Simulation summary

We ran HSE06 on the (100) surface of TaMnPt2 (space group I4/mmm) (7.7 Å film) and found that its work function is 4.5 eV.
We ran MGGAC on Co4IrNb (space group F-43m) and found that its density of states within about 0.4 eV of the Fermi level is 0.913 states/eV per atom, its spin polarisation near the Fermi level is -59.51 % and its largest spin moment on one atom is 1.970 μB.
We ran PET-OMAD-S (machine-learned potential) on a neutral missing Si atom (V_Si) (site 1 of 7) in GeSi15 (space group R3) (in the silicon-rich limit, using a cell of 32 atoms) and found that its defect formation energy is 1.5 eV.
When As incorporated on the Si sublattice (As_Si) in Sc4Si3 (space group I-43d) (site fraction 1/12) is calculated with rev-vdW-DF2 (remark: doubtful: it includes the strain energy of another functional's geometry), the substitution energy is -1.2 eV.